Calculated properties

Compound	Space group	Method	Result
BeZnTe2	Cm, no. 8	DFT (r2SCAN)	enthalpy of formation -0.50 eV atom⁻¹
Tl2PtBr2Cl4	I4/mmm, no. 139	DFT (r2SCAN)	mass per unit volume 5.978 g/cm^3; mean nearest-neighbour distance 2.632 Å; a 7.073 Å; lattice parameter c 10.05 Å; mean nearest-neighbour (NN) separation for chlorine 2.332 Å; mean nearest-neighbour (NN) separation for bromine 2.477 Å